Crystal; Symmetry; Case; Functional; Lowest q = 0 optical phonon frequency ν_opt (minus sign if imaginary) [cm-1]
C₁₆H₁₀O₄S₁₀; No. 2; under an applied pressure of 1 GPa; r²SCAN+D3(BJ); 32.51
V2GaGe; P63/mmc; -; DFT-PBEsol; 106.1
ScMn₂Ga₄; No. 139; -; MACE-MPA-0 (machine-learned potential); 88.04
MgTaAg₆; No. 123; -; DFT-r2SCAN; 71.51
IrCo₂Cu₂Al; No. 44; -; PET-OMat-S (machine-learned potential); -117.2
Rh₂ZnPtBi₈; No. 139; -; PET-OMat-S (machine-learned potential); 36.67
TiFeN; No. 129; -; DFT-PBEsol; 165.5
Co₅Ge; No. 65; -; MACE-MPA-0 (machine-learned potential); 118.3
LuAu₂; No. 191; +2.4% strain applied along the [0001] axis; DFT-r2SCAN; 45.73
BiNiO₃; No. 161; -; PET-OMAD-S (machine-learned potential); 94.74
HfAu₄; No. 87; -; PET-OMAD-S (machine-learned potential); 75.93
Pb₃SeTe₂; No. 164; -; optPBE-vdW; 24.23
FeIrPdGa; F-43m; -; SevenNet-0 (machine-learned potential); 74.38
Na2PdCl6; R-3; -; r²SCAN+D3(BJ); 53.94
Co2NiPtAl4; Pmm2; -; DFT-PBEsol; 78.72
C₈H₆Br₂N₂; No. 29; -; PET-MAD-S 1.6+D3(BJ) (machine-learned potential); 21.23
ordered Ti₂NiSi₁.₅Ge₀.₅; No. 38; -; MACE-MPA-0 (machine-learned potential); 109.1
Zr4AsP3; Pm-3m; -; DFT-r2SCAN; 95.68
Ag2Bi2O2SSe; P4mm; -; SevenNet-l3i5+D3(BJ) (machine-learned potential); 28.10
CoCu₂Sn₄; No. 12; -; PET-OMat-S (machine-learned potential); 76.29
AuAlSe₂; No. 166; -; vdW-DF2; 57.27
NbV₄Co₅; No. 123; -; PET-OMat-S (machine-learned potential); 63.84
In₂Pb₅; No. 166; -; PET-OMAD-S (machine-learned potential); 18.21
GeSi₈C; No. 160; -; PET-MAD-S 1.6 (machine-learned potential); 74.56